Compound & Space group & Method & Formation enthalpy [eV atom⁻¹] \\
\hline
Ca3Cu12MgO16 & Fm-3 & DFT-HSE06 & -1.2 \\